DFT results

compound & case & method & remark & displacement threshold energy Ed for creating a stable defect of any kind [eV] & threshold displacement energy for Frenkel pair formation (not necessarily involving the struck atom) [eV] \\
\hline
MoS2 (molybdenum sulfide) & recoiling Mo atom, 2H stacking, CN = 6 (S), N = 150 atoms, T = 0 K, lattice from r2SCAN+rVV10, recoil tilted ~3° from [0001], 48° from the vector to a bonded atom, impact parameter b = 0.2 Å for the S 4.7 Å downrange & r2SCAN molecular dynamics & not checked against measurements & 15.0 & 15.0 \\
ordered In0.5Ga0.5As & recoiling As atom, CuAu-ordered zinc blende lattice, site with 2 Ga and 2 In neighbours, 144-atom simulation cell at 0 K, recoil launched along [0.53 -1 -0.79], 57° from the nearest bond direction, its line passing 1.5 Å from the In atom 4.7 Å in front & r2SCAN molecular dynamics & not checked against measurements & 11.4 & 11.4 \\
InGaZnO4 (indium gallium zinc oxide) & recoiling O atom, layered, Ga/Zn-ordered structure, axes b < a < c, bonded to 2 Ga and 2 Zn, 182-atom cell at 0 K, kicked about 3° off the line of one of its bonds, towards that neighbour, 3° from pointing at a bonded neighbour, 82° from the c axis, on a line that passes 0.1 Å from the Ga atom 1.9 Å ahead & r2SCAN molecular dynamics & this method missed its lab check in oxides; may be off, as a trajectory didn't conserve energy well & 34.2 & 34.2 \\
Sb2Te3 & recoiling Te atom, tetradymite structure, primary knock-on with 3 Sb bonds, 140 atoms at 0 K, r2SCAN+rVV10 cell, initial momentum along [-0.48 1 -0.52 -0.01], 46° from the nearest bonded neighbour, 0.2 Å impact parameter on the Te atom 4.3 Å ahead & r2SCAN molecular dynamics & not checked against measurements & 13.7 & 13.7 \\
WSe2 & recoiling W atom, 2H polytype, bonded to 6 Se, 150-atom cell at 0 K, at r2SCAN+rVV10's lattice, kicked along [-1 0.52 0.48 0.11], 36° from pointing at a bonded neighbour, on a line that passes 0.9 Å from the W atom 3.2 Å ahead & r2SCAN molecular dynamics & not checked against measurements & 49.1 & 49.1 \\
AlF3 (aluminum fluoride) & recoiling F atom, 176-atom α-AlF3 supercell at 0 K, 2-fold Al-coordinated recoil atom, kicked ≈3° from a bond, back away from the neighbour, 29° to the nearest bond, 57° off the c axis, b = 0.8 Å for the F atom 5.0 Å ahead & r2SCAN molecular dynamics & not checked against measurements & 37.4 & 37.4 \\